Simulation summary

1. V4PbSiN2 (P2/m, monoclinic): PBEsol+DMFT largest paramagnetic-state d-shell local moment at long times 0.352 μ_B, largest unscreened (instantaneous) d-shell local moment 1.862 μ_B, quasiparticle mass enhancement factor m*/mb 1.364